First-principles data

a free-standing (001) film of 6 cation layers cut from polar orthorhombic (Pca21) HfO2, polar axis c, 1×2 cell, with 1 × (F⁻ added on the positive face and O replaced by F on the negative face) per 52 Å² cell / one-shot HSE06 on r²SCAN+rVV10 orbitals and geometries (remark: not checked against measurements; the k-mesh can miss a band edge) / ionisation energy (polarization's positive face) 8.48 eV / ionisation energy (polarization's negative face) 8.72 eV / electron affinity (polarization's positive face) 3.42 eV / electron affinity (polarization's negative face) 3.67 eV / computed band gap (counting any surface states) 5.05 eV
neutral In–N bond hydrolysis in In(OH)2(H2O)–NH2 (InN cluster model) in water, 3 further explicit waters, in pure water, hydrolysis / r²SCAN-D4/SMD//B3LYP-D4 (remark: this method missed its lab check; includes the metal's uptake of water; the metal may hold too few waters) / Gibbs energy of the reactant complex relative to the separated reactants (25 °C) -13.2 kJ/mol / Gibbs energy of the transition state relative to the separated reactants (In-N breaks, 25 °C) 27.9 kJ/mol / Gibbs energy of the product complex relative to the separated reactants (25 °C) 4.2 kJ/mol
reaction CH3* + O* → CH2* + OH* on the Mo(110) surface / optB88-vdW//rev-vdW-DF2 (remark: not checked against measurements) / reaction energy (each species adsorbed separately) 0.91 eV
rutile SnO2 (P42/mnm, tetragonal), chlorine interstitial defect, in the growth that favours it most, with chemical potentials relative to the elements of -1.2 eV for Cl / r²SCAN with HSE06 band edges (remark: a lower state may be missing; not checked against measurements) / formation energy with Fermi level at valence band top (charge +2) 3.92 eV / formation energy with Fermi level at valence band top (charge +1) 4.55 eV / formation energy with Fermi level at valence band top (charge -1) 9.48 eV / formation energy with Fermi level in mid gap 5.98 eV
a-In–Ga–Zn–O with cation ratio In:Ga:Zn = 2:1:1, In atom (with a share of the trapped electrons; neighbours O at 2.10, 2.11, 2.13 and 2.54 Å; nearest metal In at 2.98 Å; 1.7 Å from the defect) at an O vacancy (charge 0; the missing O was bonded to 4 In; nearest metals In at 1.7 Å, In at 1.9 Å, In at 2.4 Å, In at 2.7 Å and In at 3.6 Å) / r²SCAN ΔSCF (remark: not checked against measurements; a learned potential made the glass) / core-level In 3d binding-energy shift (relative to its element's mean in the defect-free film) -0.36 eV
V_O near the interface of amorphous HfO2 deposited on monolayer WS2, 2.1 Å into the amorphous HfO2 from interface 1, total charge +1, reaction: H in the O vacancy → the vacancy + H on a nearby anion / HSE06+D3(BJ) (remark: one path at one site in one model; not checked against measurements) / forward barrier 2.56 eV
dimerized (100) surface of Si0.5Ge0.5 with (2×1) periodicity and one hydrogen atom adsorbed on each dimer atom, O atom (in C5H3F6O2; bonded to C, and to Si of the surface; accepting an H bond from O) of reacted hexafluoroacetylacetone (enol) (turned into C5H3F6O2 (with H from the slab, on Si)), coverage 0.82 per nm² / HSE06 ΔSCF on r²SCAN+rVV10 geometries (remark: its lab check passed, but had no case like this; one random arrangement of the alloy; other products may be lower) / core-level O 1s binding energy (from the vacuum level of the adsorbate-free surface, calibrated to one measured line) 536.98 eV
Rh(cyclo[CCHCHCHCH])(C2H4)2 adsorbed on Si-terminated MnP-type RhSi(011) (axes b < a < c) / r²SCAN+rVV10//rev-vdW-DF2 (remark: the same calculation in rev-vdW-DF2 missed its lab check) / formation energy (against Rh(s), CH4(g) and H2(g)) 9.63 eV
Zr3P (P42/n, tetragonal) / rev-vdW-DF2 / shortest P-Zr distance 2.679 Å / shortest Zr-Zr distance 2.945 Å
a-InGaZnO4 (low density, 5.24 g/cc), O atom (bonded to 1 In, 1 Ga and 1 Zn; to 1 In and 2 Ga without the defect; 3.88 Å from the defect) at interstitial H (charge +1; as a hydroxyl; nearest metals Ga at 2.4 Å, Ga at 2.5 Å, Zn at 2.9 Å, Zn at 3.1 Å and Ga at 3.2 Å) / DFT (r2SCAN) (remark: not checked against measurements; a learned potential made the glass; without the cell's charged background, about 0.2 eV higher per unit of positive charge; with the core hole its sign may differ) / initial-state O 1s binding-energy shift (relative to its element's mean in the defect-free film) -0.51 eV / initial-state O 1s binding-energy shift (relative to the same atom without the defect) -0.53 eV
Rh (Fm-3m, cubic) / RPBE on rescaled r²SCAN geometries (remark: not checked against measurements) / bulk ballistic conductance per area at 300 K (along [1-10]) 2.26 ×10¹⁵ S/m²
the gas-phase ion-pair formation e⁻ + MoOFCl → MoOF⁺ + Cl⁻ + e⁻ / CCSD(T)//ωB97X-D3(BJ) (remark: not checked against measurements; some of this molecule's thresholds have a large triples correction) / thermochemical threshold energy at 0 K 9.30 eV
MeOH adsorbed on bare Ir(111), coverage 0.98 per nm², intact / RPBE (remark: the same calculation in r2SCAN+rVV10 missed its lab check) / adsorption energy (negative if bound) -0.09 eV
amorphous Si3N4 bearing 4.3 NH2 groups and 4.3 NH groups per square nanometer, Br atom (bonded to Hf; one of 4 alike) of intact adsorbed HfBr4, coverage 0.86 per nm² / HSE06 ΔSCF on r²SCAN+rVV10 geometries (remark: not checked against measurements; one small patch, and a learned potential made the glass; the surface is metastable, as it has a lower form; at best metastable, as a reacted form is lower) / core-level Br 3d5/2 binding-energy shift (relative to Br bonded to Hf in gaseous HfBr4) -3.56 eV
NiSi (Pnma, orthorhombic), isolated 0.67 nm thick (010) slab, 4 atomic layers, with 3.5 N atoms/nm² adsorbed in an ordered layer on the top face / RPBE on rescaled r²SCAN geometries / density of states at the Fermi level (per atom of the conductor) 0.336 states/(eV atom)
clean Ru(0001), surface Ru atom (bonded to 9 Ru, and to W of the adsorbate; 0.1 Å above the adsorbate-free surface's top heavy atom) beside reacted WCl5 (split into Cl3W (on Ru) and 2 × Cl (on Ru)), coverage 0.99 per nm² / r²SCAN on r²SCAN+rVV10 geometries (remark: other products may be lower) / Bader charge of Ru (ground state) -0.16 e / Bader charge of Ru (with the core hole, counting its charge) -0.46 e
gas-phase dissociation NiF(dmamp)⁺ → Ni(dmamp)⁺ + F, dmamp: 1-dimethylamino-2-methyl-2-propoxo / ωB97M-V//ωB97X-D3(BJ) (remark: not checked against measurements) / dissociation energy at 0 K 3.27 eV
MoH(O)2Cl···Al(CH3)2Cl product complex formed by gas-phase ligand exchange between MoO2Cl2 and AlH(CH3)2, singlet / ωB97M-V//ωB97X-D3(BJ) (remark: not checked against measurements) / enthalpy at 298 K relative to the separated reactants -158.1 kJ/mol
bare TiN(100) slab, reaction Ru(EtCp)(dmpd) → Ru(dmpd)* + EtCp* (Ru(EtCp)(dmpd) = (2,4-dimethylpentadienyl)(ethylcyclopentadienyl)ruthenium) at a full inhibitor layer of butylphosphonic acid (bound by BuPO3H2 → PC4H10O3* + ½ H2; 5.6 per nm²), less one molecule per cell,, 1.78 nm² cell / optB88-vdW//r²SCAN+rVV10 (remark: not checked against measurements; a surface atom is drawn up, over an unknown barrier; its electronic state is in doubt; the top may be a constrained point on the way into the layer) / transition-state energy (relative to the separated reactants) 7.63 eV / shift of the transition-state energy by the inhibitor (inhibited less uninhibited surface, each at its best site) 7.45 eV
amorphous ZrO2 on an amorphous Al2O3 substrate, O atom (bonded to 3 Al at 1.73 to 2.00 Å; 4.0 Å from the defect's centre; 2.6 Å into the amorphous Al2O3 from the interface) at interstitial H (charge -1; 0.3 Å into the amorphous ZrO2 from the interface) in a stack / r²SCAN ΔSCF on HSE06 geometries (remark: atoms' shifts narrowly missed their lab check; one small model of the interface) / core-level O 1s binding-energy shift (relative to the same atom without the defect) -0.21 eV
LuSi (Cmcm) / DFT (r2SCAN) (remark: not checked against measurements) / ballistic conductance per area (across the (001) plane) 0.765 ×10¹⁵ S/m² / ballistic conductance per area (across the (100) plane) 0.227 ×10¹⁵ S/m² / ballistic conductance per area (across the (010) plane) 0.303 ×10¹⁵ S/m² / ballistic conductance per area (across the (110) plane) 0.244 ×10¹⁵ S/m² / ballistic conductance per area (across the (101) plane) 0.589 ×10¹⁵ S/m² / ballistic conductance per area (across the (011) plane) 0.723 ×10¹⁵ S/m²
wz-ZnO with a cation-site Mg concentration of 16.7%, (0001) film at -2% biaxial strain, one quasi-random Zn40Mg8O48 cell / DFT-PBEsol (remark: not checked against measurements) / lattice constant a 3.172 Å / lattice constant c 5.302 Å
gas-phase reaction Cu(acac)2 → Cu(acac) + acac, acac: acetylacetonate / r²SCAN-D4//PBE0-D3(BJ) (remark: not checked against measurements) / reaction enthalpy at 298 K 331.1 kJ/mol
SiO2 on relaxed Si0.25Ge0.75(001), O atom (bonded to 2 Si at 1.62 Å with an angle of 158°; 5.4 Å into the amorphous SiO2 from the interface) in a stack / hybrid DFT (HSE06) (remark: one small model of the interface; the alloy is an ordered stand-in) / intrinsic-atomic-orbital (IAO) charge of O (ground state) -0.92 e
elementary step CH3C(CH)OH* + * → CH2C(CH)OH* + H* on Cu(111) / rev-vdW-DF2 (remark: this method missed its lab check) / activation barrier from the adsorbed reactant 1.33 eV
clean Co(0001), reaction Ru(tmm)(CO)3 → C7H5O3Ru* + H* (by C-H scission; Ru(tmm)(CO)3 = tricarbonyl(trimethylenemethane)ruthenium), 0.84 nm² cell / r²SCAN+rVV10 (remark: not checked against measurements) / reaction energy (from the separated reactants to the adsorbed products) -2.90 eV
substitutional Nb on the Zr site in freestanding 1T-ZrSe2 monolayer / r²SCAN+rVV10 + spin-orbit coupling (remark: such values missed their lab check) / transition level above valence band (+1/0) 0.21 eV / transition level below conduction band (+1/0) 0.47 eV / transition level relative to the vacuum level (+1/0) -5.62 eV / transition level above valence band (0/-1) 0.61 eV / transition level below conduction band (0/-1) 0.08 eV / transition level relative to the vacuum level (0/-1) -5.22 eV
diamond cubic Si (Fd-3m, cubic), substitutional sodium dopant / r²SCAN with HSE06 band edges (remark: such peaks were too low in GaN) / emission peak if radiative (electron capture at charge +1) 0.60 eV
the second transition state in the aqueous cleavage of the Si-O bond of Si(OSiH3)2(OH)-OSiH3 (a cluster model of SiO2) by HF, 3 further explicit waters, etchant at 1 mol/L, associative path; at this point: H transfer / B3LYP-D4/C-PCM / Si-O distance (bond to the leaving group) 1.845 Å / magnitude of the imaginary frequency 459 cm-1
4H-SiC (P63mc) doped with tellurium to 3.0×10²¹ cm⁻³ (6.25% of the silicon sites), periodic array of neutral dopants, site beside 4 C (quasi-cubic), at the undoped r2SCAN lattice, site symmetry m, no spin-orbit coupling / HSE06 on r²SCAN geometries (remark: not checked against measurements; its carriers are neither clearly free nor bound; the conduction band edge is ill-defined) / shift on doping of the lowest level into which the conduction band edge splits (majority spin) -1.995 eV / spectral weight of the lowest level into which the conduction band edge splits (majority spin) 14 % / shift on doping of the second-lowest level into which the conduction band edge splits (majority spin) -0.207 eV / spectral weight of the second-lowest level into which the conduction band edge splits (majority spin) 32 % / shift on doping of the third-lowest level into which the conduction band edge splits (majority spin) -0.082 eV / spectral weight of the third-lowest level into which the conduction band edge splits (majority spin) 17 %
atomic Si adsorbed on Si-terminated HfSi(210) (axes b < c < a) / r²SCAN+rVV10//rev-vdW-DF2 (remark: the same calculation in rev-vdW-DF2 missed its lab check) / formation energy (against SiH4(g) and H2(g)) 0.00 eV
zero-bias MIM junction of FE Hf0.5Zr0.5O2(111) (Pca2_1) with Ru(0001) on both sides, 6 cation planes thick, ordered alloy, at +2% biaxial strain, hcp Ru strained to fit the film, abrupt single-domain model, polarization counted from cubic fluorite / r²SCAN+rVV10 (remark: this method missed its lab check; includes any change in the interface's bonding) / change in the electron barrier on polarization switching (pointing away from the electrode minus toward it) -0.18 eV / change in the electron barrier on polarization switching (pointing away from the electrode minus toward it, scaled to a thick film) -0.16 eV / effective screening length -0.026 Å